the transition state of the gas-phase ligand exchange MoO2(acac)2 + Al(CH3)2Cl → MoO2(acac)Cl + Al(acac)(CH3)2 (singlet path; acac: acetylacetonate) was studied in ωB97X-D3(BJ), where its bond-forming Al···O distance equals 1.87 Å and its Mayer's bond order for the nascent aluminum-oxygen bond equals 1.18. an intermediate of the gas-phase ligand exchange Ni(acac)2 + Al(CH3)2Cl → Ni(acac)Cl + Al(acac)(CH3)2 (triplet, with both the old and the new bonds; acac: acetylacetonate) was studied in ωB97X-D3(BJ), where its r(Al–O) for the bond made in the reaction equals 1.88 Å and its Al-O Mayer bond order (bond formed by the reaction) equals 0.55. Within ωB97X-D3(BJ), the prereaction complex for the ligand exchange SiH$_{3}$OCH$_{3}$(g) + AlH$_{3}$(g) → SiH$_{4}$(g) + AlH$_{2}$(CH$_{3}$O)(g) (singlet) is found to have a r(Al–O) for the bond made in the reaction of 1.96 Å and an Al-O Mayer bond order (bond formed by the reaction) of 0.44. Within ωB97X-D3(BJ), the transition state of the gas-phase ligand exchange Rh(acac)(cod) + Al(CH3)2Cl → Rh(cod)Cl + Al(acac)(CH3)2 (singlet path, step 1 of 2; acac: acetylacetonate, cod: 1,5-cyclooctadiene) is found to have a r(Al–O) for the bond made in the reaction of 1.81 Å and an Al-O Mayer bond order (bond formed by the reaction) of 0.73. the transition state of the gas-phase protolysis Al(CH3CH(CH3)O)(CH3)2 + CH3OH → Al(CH3O)(CH3)2 + CH3CH(CH3)OH (singlet path) was studied in ωB97X-D3(BJ), where its interatomic distance R(Al-O) of the cleaving bond equals 1.87 Å, its Mayer bond order of the scissile aluminum–oxygen bond equals 0.67, its interatomic distance R(H-O) of the cleaving bond equals 1.22 Å, its Mayer bond order of the scissile hydrogen–oxygen bond equals 0.47, its bond-forming Al···O distance equals 1.88 Å and its Mayer's bond order for the nascent aluminum-oxygen bond equals 0.65. Within ωB97X-D3(BJ), the gas-phase reaction of Al(CH$_{3}$)$_{3}$ with CH$_{3}$C(O)OH to form Al(CH$_{3}$C(O)O)(CH$_{3}$)$_{2}$ by proton transfer and CH$_{4}$ elimination is found to have a length of the new aluminum–oxygen bond in the first reaction product of 1.92 Å, a Mayer bond order between the newly bonded Al and O atoms in the first product of 1.21, a Hirshfeld atomic charge of aluminum in product 1 of 0.55 e, a length of the newly formed H–C bond in the second product of 1.10 Å and a Mayer bond order (MBO) of the newly formed H–C bond in the second product of 1.00.